Simulation summary

crystal, symmetry, case, functional, remark, result
Fe3Si2, No. 166, -, PBEsol+SOC, -, net magnetic moment 0.92 μB per atom
CuCr5Se8, F-43m, -1.2% biaxial strain in the (001) plane, HSE, -, net magnetic moment 1.07 μB per atom
CaMgC2N4, No. 166, -, evGW0@r2SCAN, -, calculated smallest direct gap 6.030 eV
ZnMn2GeO6, No. 146, -, PET-OMat-S (machine-learned potential), without LO-TO splitting, highest zone-center phonon frequency 611 cm⁻¹